Computed values

| compound | theory | nearest P neighbor distance at the minimum-energy binding site [Å] | perpendicular height over the clean surface's highest atom, in the most favorable site [Å] | Bader charge at the preferred adsorption site [e] | Hirshfeld spin moment (absolute value) of the adsorbed atom at its global-minimum adsorption site [Bohr magnetons] |
|---|---|---|---|---|---|
| a single O adatom on bare InP(110) | r²SCAN+rVV10 | 1.51 | 0.98 | -1.43 | 0.00 |